Simulation summary

Formula & Space group & System & Functional & Remark & ⁷³Ge principal hyperfine coupling constant of smallest magnitude [MHz] & ⁷³Ge A-tensor principal component (second largest in magnitude) [MHz] & Principal component of A(⁷³Ge) with the largest absolute value [MHz] \\
\hline
diamond-cubic Ge & Fd-3m & C-S pair (C$_{Ge}$–S$_{Ge}$), at the measured lattice, charge +1, spin 1/2, about C3v symmetry, nucleus: Ge with 4 Ge at 2.44 to 2.46 Å, 3.52 Å from the atom with the most spin, mean of 3 alike & HSE06 & the isotropic part lacks core polarization & -11.1 & -11.4 & -18.4 \\
rutile GeO2 & P42/mnm & vanadium (V, which isn't a vacancy) on Ge's site, charge 0, spin 1/2, about D2h symmetry, nucleus: Ge with 6 O at 1.88 to 1.91 Å, 3.43 Å from the atom with the most spin, mean of 4 alike & HSE06 & the isotropic part lacks core polarization & -4.80 & -4.83 & -5.57 \\
zincblende SiGe & - & Mn substituting for Si, an ordered alloy, charge -2, spin 5/2, about Td symmetry, nucleus: Ge with 3 Si at 2.37 Å and 1 Mn at 2.46 Å, 2.46 Å from the atom with the most spin, mean of 4 alike & HSE06 & the isotropic part lacks core polarization & 5.38 & 5.38 & 5.77 \\